Simulation summary

Calculations on an intermediate in the homogeneous gas-phase conversion of PtF6 and HI into PtF5I and HF via protolysis (triplet, whose only reacting bonds are the old Pt-F and the new H-F) with ωB97X-D3(BJ) yield a H–F distance (bond formed in the reaction) of 0.98 Å and a Mayer bond order of the H–F bond formed in the reaction of 0.81. Calculations on the reactant complex (RC) of the protolysis NbF2I3(g) + HI(g) → NbFI4(g) + HF(g) (spin multiplicity 1) with ωB97X-D3(BJ) yield a H–F distance (bond formed in the reaction) of 3.98 Å and a Mayer bond order of the H–F bond formed in the reaction of 0.00. Calculations on the encounter complex of GaF3 and (CH3)2NNH2 in the gas-phase protolysis yielding Ga(CH3N(CH3)NH)F2 and HF (spin multiplicity 1) with ωB97X-D3(BJ) yield a H–F distance (bond formed in the reaction) of 2.58 Å and a Mayer bond order of the H–F bond formed in the reaction of 0.00.